DFT results

Crystal, Space group, System, Functional, Result
La8RuIn2, C2/m, Mössbauer hyperfine parameters of 99Ru, r²SCAN, isomer shift at Ru nuclei with respect to a metallic Ru absorber 0.12 mm/s; Ru quadrupole coupling constant 0.93 mm/s; zz component of the Ru electric-field-gradient tensor in its principal axis system 12.0 ×10²¹ V/m²; electric field gradient asymmetry η at the ruthenium nucleus 0.71
CaPdCuGa, R3m, -, r²SCAN, "ħω_p (intraband, unscreened) 6.57 eV; lowest of the three principal unscreened plasma energies 4.00 eV; energy of the lowest plasmon mode 11.51 eV; −ε′/ε″ (633 nm) 2.3; solar absorptivity of the opaque material 30 %; luminous transmittance of a 10 nm thick film 62 %"
La2Pt4Ga3Ge, P-4m2, -, r²SCAN, ΔE_f -1.1 eV per atom
C11H20Cl3GaN2, P-1, -, r2SCAN+rVV10, m*_DOS (electrons) 5.8 m_0; effective DOS N_c (T = 300 K) 3.5e+20 cm⁻³; splitting between the lowest and second-lowest conduction bands 0.00 eV; effective hole mass 11 m_0; hole density-of-states effective mass 7.1 m_0; N_V (300 K) 4.8e+20 cm⁻³